Simulation summary

formula & symmetry & functional & result \\
\hline
NaMn(OH)4 & P-1 & r2SCAN+rVV10 & density ρ 2.72 g/cm³; E_hull (compound itself excluded from the hull) 21 meV atom⁻¹; energy of cohesion 4.00 eV atom⁻¹ \\
Ba2AgF6 & No. 139 & r2SCAN meta-GGA & density ρ 5.65 g/cm³; E_hull (compound itself excluded from the hull) 49 meV atom⁻¹; energy of cohesion 4.55 eV atom⁻¹; density of states at the Fermi level 0.08 per eV per atom \\